Simulation summary

* CoHfF6 [R-3]: r2SCAN+U hole effective mass along the c axis 39 m_0
* SrZn3 [Cmcm]: r²SCAN 400–700 nm absorption cross section per volume of a sphere in water in the small-particle limit 19 μm²/μm³, 700–1350 nm absorption cross section per volume of a sphere in water in the small-particle limit 5.8 μm²/μm³